crystal; symmetry; system; method; remark; mean electron effective mass [m_e]; experimental value
C₂GeO₈Si; P1; -; GGA-PBEsol; -; 0.90; -
β-PbO; Pbcm; sheet, 1 layer; r2SCAN+rVV10; -; 0.41; -
GeO₄Sn; I4̄m2; -; GGA-PBEsol; -; 0.23; -
BaClF₂IPb; Pm; -; PBE+D3(BJ); -; 0.77; -
MnSb2F12; P-1; sheet, 2 layers; DFT-LDA; -; 0.73; -
Al₃InN₈Sc₄; P2/m; -; GGA-PBEsol; -; 0.25; -
SnPtS2Se2; Pm; -; GLLB-SC; -; 0.73; -
In2SeS; Pmn21; -; DFT-LDA; -; 0.30; -
As₄S₃Se₃; Cm; atomically thin sheet, layer count 1; DFT-LDA; -; 0.14; -
HfZrTi2S8; P1; -; GGA-PBEsol; doubtful; 1.82; -
AlGaInLuO₆; Cm; -; GGA-PBE; -; 0.29; -
Al8P4Sb3As; R3m; -; GGA-PBEsol; -; 0.33; -
O₆PbSrTiZr; Pmm2; -; r²SCAN; doubtful; 0.81; -
Al4B4N4AsP3; P-6m2; -; r2SCAN+rVV10; doubtful: the gap is so narrow that the bands may be inverted; 0.11; -
Al₄CdMgO₈; F4̄3m; -; GGA-PBEsol; -; 0.34; -
AlAs₄Ga₄Sb; Cm; -; GGA-PBE; -; 0.04; -
GeO₈SiSn₂; Pmmm; -; r²SCAN; -; 0.25; -
Pt₂S₂Se₄Ti; Cm; -; GLLB-SC; doubtful; 0.94; -
SnGeSSe; Pm; sheet, 2 layers; DFT-LDA; doubtful; 0.48; -
4H-GaSe; -; atomically thin sheet, 2 ML; r2SCAN+D3(BJ); -; 0.16; -
1T-SnSe2; P-3m1; -; MS2; -; 0.33; electron mass = 0.4 m_e (trigonal)
BiSbS3; Cm; sheet, 2 layers; r²SCAN; -; 0.32; -
S₄Sc₂Zn thiospinel; -; -; r²SCAN; -; 0.30; -
Al₂Bi₂O₇Rb₂; P3̄m1; -; GGA-PBE; -; 0.75; -